## ordered Cd0.2Zn0.8O [Imm2, orthorhombic]
MACE-MPA-0 (machine-learned potential) results
atomic volume: 13 Å3/atom

## B2Te5 [I4/m]
PBE results
harmonic mean of the directional hole effective masses: 0.345 m0
Hill-averaged shear modulus GH: 18.42 GPa
polycrystalline Young's modulus (Hill): 41.17 GPa
elastic tensor component C11: 42.99 GPa
elastic tensor component C12: -11.94 GPa

## Nb3Zr2CN4 [Immm, orthorhombic]
optB88-vdW results
remark: doubtful: the k-mesh, or the interpolation on it, may be too coarse
DOS near EF (about ±0.2 eV): 0.427 states/eV per atom

## Zr4CdAlC2 [P-6m2]
PBE results
formation energy per atom: -0.7 eV per atom

## GeO2 [P63/mmc]
LDA results
remark: doubtful: it includes the strain energy of another functional's geometry
formation energy per atom: -1.7 eV per atom
lab value: GeO2 (phase not stated): formation enthalpy = -580 kJ/mol (298 K)

## Ir2N (iridium nitride) [Fm-3m, cubic]
r2SCAN results
atomic volume: 13 Å3/atom

## Nd4NiAs (neodymium nickel arsenide) [P4/mcc, tetragonal]
PBE results
atomic volume: 27 Å3/atom

## ordered AlTe0.5Se0.5 [R3m, rhombohedral]
PBE+D3(BJ) results
remark: doubtful
CBM effective mass: 0.39 m0